DFT results

| crystal | system | method | remark | result |
|---|---|---|---|---|
| *SiH2I → *SiHI + *H over Mo(110) | - | harmonic transition-state theory on rev-vdW-DF2 | this method missed its lab check on barriers | log10 of the forward rate constant in s⁻¹ at 200 °C 12.7; log10 of the forward rate constant in s⁻¹ at 300 °C 12.8; log10 of the forward rate constant in s⁻¹ at 400 °C 12.9; log10 of the reverse reaction rate per site in s⁻¹ at unit coverages and 300 °C 8.2 |
| reaction RuCp2* → Ru(cyclo[CCHCHCHCH])(Cp)* + H* on Ru(0001) precovered with 1.3 (Cp) per nm² | supercell area of 1.59 nm² | harmonic transition-state theory on optB88-vdW//rev-vdW-DF2 | the same calculation in rev-vdW-DF2 missed its lab check on clean surfaces' barriers; may be too fast, as any rise to the separated fragments isn't counted | log10 of the forward rate constant in s⁻¹ at 200 °C 10.9; log10 of the forward rate constant in s⁻¹ at 300 °C 11.3; log10 of the forward rate constant in s⁻¹ at 400 °C 11.5 |